Simulation summary

PET-OMAD-S (machine-learned potential) predicts that Ti6PdPb (Pm-3) has a bulk modulus B of 122 GPa. DFT (PBEsol) predicts that LuMoN3 (Cmcm) has a bulk modulus B of 161 GPa. DFT (PBEsol) predicts that Ni10SnGe (C2/m) has a bulk modulus B of 210 GPa. DFT-LDA predicts that P2Se3 (#164) has a bulk modulus B of 49 GPa. DFT (PBEsol) predicts that Cd5ZnS2Te4 (#156) has a bulk modulus B of 47 GPa. PET-OMat-S (machine-learned potential) gives CuPtW (#129) a bulk modulus B of 216 GPa. HSE06 hybrid DFT predicts that AlPtY (#189) has a bulk modulus B of 116 GPa. N12 gives CuAu3I4 (P-43m) a bulk modulus B of 38 GPa.